Calculated properties

Calculations on BCl3 adsorbed on monolayer WS2 (freestanding) (adsorbed without dissociation, 0.72/nm²) with r2SCAN+rVV10 yield a Q_Bader(adsorbate), net of 0.00 e and an adsorbate-induced shift of the vacuum level of -0.03 eV.
Calculations on the gas-phase dissociation GeMe2Br⁻ → GeMe2 + Br⁻ with ωB97M-V//ωB97X-D3(BJ) (remark: not checked against measurements; a structure keeps a stray imaginary mode) yield a 0 K dissociation energy of 1.36 eV.
With r2SCAN+rVV10//rev-vdW-DF2, we obtain for SiF3CH3(a) → SiF2CH3(a) + F(a) on the Ir(111) facet (remark: the same calculation in rev-vdW-DF2 missed its lab check) an activation energy from the adsorbed reactant of 1.03 eV and an E_TS relative to the gas-phase reactant of 0.60 eV.
With r²SCAN, we obtain for a Sc-on-Hf substitution in monoclinic hafnium(IV) oxide (P21/c, #14) (q = -1) a Sc–O distance (5th nearest O atom) of 2.22 Å, a spring constant along the line from scandium to the 5th closest oxygen atom of 1.2 eV/Å², a Sc–O distance (6th nearest O atom) of 2.26 Å, a spring constant along the line from scandium to the 6th closest oxygen atom of -0.3 eV/Å², a Sc–O distance (7th nearest O atom) of 2.31 Å and a spring constant along the line from scandium to the 7th closest oxygen atom of -0.4 eV/Å².
With B3LYP-D4/C-PCM, we obtain for the first transition state in the aqueous cleavage of the Sn-O bond of Sn(OH)3-OSi(OH)3 (a cluster model of a silicate of Sn) by H3PO4 (3 further explicit waters, etchant at 1 mol/L, a path on which the metal first binds the new group; at this point: Sn-O forms) a Sn–O distance to the leaving group of 1.968 Å, a modulus of the imaginary frequency ω_i of 59 cm^-1, a forming Sn–O bond distance of 3.297 Å and an entering group–reaction centre–leaving group angle of 73 deg.
Calculations on gaseous GeCpCl3⁺ (doublet, cation of: trichloro(cyclopentadienyl)germane) with ωB97X-D3(BJ) yield a largest Cl–Ge–Cp(centroid) angle of 117 deg.
Calculations on a Si dangling bond (backed by three Si, a model of the Pb1 centre) near the interface of SiO2 on a Si(001) substrate (0.6 Å into the Si from interface 2, total charge 0, reaction: Si-H + HCl → Si-Cl + H2) with HSE06 (remark: one path at one site in one model; not checked against measurements) yield an initial state (IS) energy with the noninteracting neutral passivated defect and HCl gas molecule as the reference of 0.95 eV, an energy of the activated complex (ref. charge-neutral passivated site alone and free HCl) of 2.03 eV, a final-state energy relative to the isolated neutral passivated site and gas-phase HCl of 0.34 eV and an energy of the separated products relative to the separated reactants of -0.12 eV.
With GGA-PBEsol, we obtain for the Σ97 (940)[001] symmetric tilt grain boundary in fcc Cu (remark: the same calculation in r2SCAN missed its lab check) an interfacial energy of the grain boundary of 1.113 J m-2.
Calculations on an O atom (neighbours Ga at 1.90 Å (which has 4 O), Zn at 2.04 Å (5 O), Zn at 2.12 Å (5 O), In at 2.17 Å (6 O)) in amorphous InGaZnO4 (a-InGaZnO4) (sample 5, generated by quenching, no defect introduced, smeared by 1 eV, energy axis anchored to the peak position measured for ZnO) with r2SCAN with a full core hole (remark: such values missed their lab check; a learned potential made the glass) yield an onset energy of the oxygen K-edge NEXAFS spectrum at the 0.25 Mb level of 532.24 eV, a center of gravity of the O K-edge absorption from 528 to 548 eV of 538.48 eV, a location of the 1st of 3 maxima in the O K-edge absorption cross-section of 534.5 eV, a hν at the 2nd of 3 O K-edge absorption maxima of 537.6 eV and an O K-edge absorption peak energy (3rd of 3 peaks) of 540.8 eV.
With transition-state theory on optB88-vdW//r2SCAN+rVV10, we obtain for 1,3-diisopropylimidazol-2-ylidene adsorbed on amorphous Si3N4 with 4.3 NH2 and 4.3 NH per nm² (2.33 nm² cell, gas at 10 Pa) (remark: not checked against measurements; one patch of a glass that a learned potential made; the slab has a lower form) a log₁₀ of the equilibrium fractional surface coverage of the undissociated molecule at 250 °C, reactions excluded of -2.0.
With optB88-vdW//r2SCAN+rVV10, we obtain for the reaction C2H3O2* + H* → AcOH at a full inhibitor layer of acetic acid (bound by AcOH + OH* → C2H3O2* + H2O; 3.4 per nm²) on a-SiO2 (4.1 OH/nm²) (cell footprint 1.45 nm²) (remark: r2SCAN+rVV10 missed its lab check on layers' densities and losses; one patch of a glass that a learned potential made; the slab has a lower form) a kinetic barrier of 1.38 eV, a ΔE_r (products adsorbed on the surface) of 0.78 eV, an E_rxn, separated final state of 1.64 eV and an energy of desorption of the volatile product of 0.86 eV.
Calculations on the reaction SiBr3Cl* → SiBr3* + Cl* on Si-terminated Mo3Si(110) with harmonic transition-state theory on optB88-vdW//rev-vdW-DF2 (remark: the same calculation in rev-vdW-DF2 missed its lab check on barriers; DFT didn't follow the whole path) yield a log10 of the forward rate constant in s⁻¹ at 200 °C of 10.2, a log10 of the forward rate constant in s⁻¹ at 300 °C of 10.6, a log10 of the forward rate constant in s⁻¹ at 400 °C of 10.8, a log10 of the reverse rate constant in s⁻¹ at 300 °C, per site at unit coverages of -1.6 and a base-10 logarithm of the reactive sticking coefficient at 300 °C of -0.7.
With PW6B95-D3(BJ)//ωB97X-D3(BJ), we obtain for the gas-phase reaction Si(OCH3)3(CH2CH2CH3) + Si(OH)3(Si(OH)3) → Si(OCH3)2(Si(OH)3)(CH2CH2CH3) + Si(OH)3(OCH3) (second reactant: a molecular model of an oxygen vacancy, which is an Si-Si bond; surface modeled: silica) (remark: not checked against measurements) an activation enthalpy at 298 K relative to the separated reactants on the singlet surface of 109.0 kJ mol⁻¹.
Calculations on an O vacancy near the interface of monoclinic HfO2(001) on amorphous SiO2 (6.2 Å into the amorphous SiO2 from interface 1, at a site bonded to 2 Si) with r²SCAN (remark: one site in one model; a metastable level in HSE06; the same calculation in HSE06 missed its lab check) yield an ε(+1/0) − E_VBM (monoclinic HfO2) of 0.51 eV.
Calculations on the reaction O-H* + Ru(EtCp)2 → O-Ru(EtCp)* + EtCpH (Ru(EtCp)2 = bis(ethylcyclopentadienyl)ruthenium) at a full inhibitor layer of trimethoxy(propyl)silane (bound by Si(nPr)(OMe)3 + H* → SiC5H13O2* + CH4O; 2.3 per nm²) on hydroxylated monoclinic ZrO2 (-111) surface with a bridging OH density of 4.5 nm⁻² (1.33 nm² supercell, gas pressure 10 Pa) with transition-state theory on rev-vdW-DF2//r2SCAN+rVV10 (remark: not checked against measurements; from a constrained structure, not a true saddle; with estimated vibrations) yield an activation energy for reaction out of the adsorbed state from the Arrhenius equation at 250 °C of 4.80 eV, a log10[k(250 °C)/s⁻¹] for the adsorbed precursor state reacting of -33.7 and a log10 of the reactive uptake coefficient at 250 °C of -47.6.
Calculations on wurtzite AlN in which Zn replaces 2.08% of the cations and O replaces 2.08% of the anions (unstressed, one Al47ZnN47O SQS, uniform polarity inversion across the flat-layer hexagonal state) with LDA (remark: not checked against measurements) yield a polarization switching barrier of 194.2 meV per formula unit and an end-point energy difference of the switching path (final minus initial) at fixed dopant arrangement of 0.0 meV per formula unit.
With PBE0-D3(BJ), we obtain for gaseous SnF3Cl a coordination bond length Sn-F, central atom to ligand of 1.884 Å, a coordination bond length Sn-Cl, central atom to ligand of 2.264 Å, an IAO partial charge of the central Sn atom of 2.00 e and a Q_Bader of the central Sn of 2.56 e.
Calculations on an O vacancy with added 2 H near the interface of amorphous HfO2 on amorphous In2O3 (2.4 Å into the amorphous In2O3 from interface 1) with r²SCAN (remark: one site in one model; shallow levels aren't counted; the passivant doesn't stay bonded at the defect; a nearby site is lower; a lower state of another sort isn't counted) yield a charge state stable throughout the band gap of amorphous In2O3 of 4 e.
With harmonic transition-state theory on r2SCAN+rVV10//rev-vdW-DF2, we obtain for the reaction Rh(cod)(Cp)* + O* → Rh(cyclo[CH2CH2CHCHCH2CHCHCH])(Cp)* + OH* on Rh(111) precovered with 5.1 O per nm² (1.57 nm² cell, cod: 1,5-cyclooctadiene) (remark: the same calculation in rev-vdW-DF2 missed its lab check on clean surfaces' barriers; the slab's lower magnetic state isn't used; may be too fast, as any rise to the separated fragments isn't counted) a 200 °C forward rate constant per site at unit coverages, log10(k/s⁻¹) of -2.5, a 300 °C forward rate constant per site at unit coverages, log10(k/s⁻¹) of 0.2 and a 400 °C forward rate constant per site at unit coverages, log10(k/s⁻¹) of 2.1.
With rev-vdW-DF2//r2SCAN+rVV10, we obtain for MeOH adsorbed on fluorinated wurtzite ZnO(10-10), with 11.9 F per nm² (adsorbed without dissociation, 0.75/nm²) (remark: not checked against measurements; the surface is metastable, as it has a lower form) an adsorption energy (negative if bound) of -0.87 eV.
With optB88-vdW//rev-vdW-DF2, we obtain for the surface reaction cyclo[CH(SiCl)CHCHCHCH](ads) → Cp(ads) + SiCl(ads) on δ-Ni2Si(100) with Ni termination (b < a < c setting) (remark: not checked against measurements) a surface reaction energy ΔE, each adsorbate in its own cell of 0.14 eV.
Calculations on an isolated F⁰–Pt⁰ atom pair (lowest state found, E(AB) − E(A) − E(B)) with scalar-relativistic CCSD(T) (remark: not checked against measurements) yield an interatomic potential energy U(r) at r = 0.25 Å of 6743.5 eV, an interatomic potential energy U(r) at r = 0.3 Å of 4334.8 eV, an interatomic potential energy U(r) at r = 0.35 Å of 2893.4 eV, an interatomic potential energy U(r) at r = 0.4 Å of 2010.1 eV, an interatomic potential energy U(r) at r = 0.45 Å of 1438.8 eV and an interatomic potential energy U(r) at r = 0.5 Å of 1046.7 eV.
With binary-encounter-Bethe (BEB) theory on Hartree-Fock orbitals with an ωB97M-V threshold, we obtain for gaseous BHI2 (name: diiodoborane) (remark: not checked against measurements) a total ionization cross section at an incident electron energy of 70 eV of 12.2 Å², a total ionization cross section at an incident electron energy of 100 eV of 11.2 Å², a total ionization cross section at an incident electron energy of 200 eV of 8.13 Å², a total ionization cross section at an incident electron energy of 500 eV of 4.46 Å² and a total ionization cross section at an incident electron energy of 1000 eV of 2.63 Å².
Calculations on the reaction SiHSiH3(g) + H* → SiH2(SiH3)* (insertion in a surface bond) at a surface Ge atom next to Ge on (2×1) phase of H-covered Si(001) (cell cross-section 2.36 nm² parallel to the surface) with r2SCAN+rVV10 (remark: not checked against measurements; no saddle was found) yield an activation energy from the start of the reaction path of 0.00 eV.